Simulation summary

r²SCAN predicts that orthorhombic ordered Mg0.25Cd0.25Zn0.5Te in Fmm2 has a mean atomic volume of 31 Å3/atom.
r²SCAN predicts that monoclinic HfTa2WC4 in Cm has a mean atomic volume of 11 Å3/atom.